Simulation summary

According to r2SCAN, ZrVSi₂O₇ in C2 has a ΔHf of -3.1 eV/atom.

According to MACE-MPA-0 (machine-learned potential), Rb₂Li₂OBr₂ in I4/mmm has a ΔHf of -1.6 eV/atom.

According to PBEsol, MnNi₇ in Fm-3m has a ΔHf of 0.0 eV/atom.

According to RPA@r2SCAN, MgHfPtPd in F-43m has a ΔHf of -0.9 eV/atom.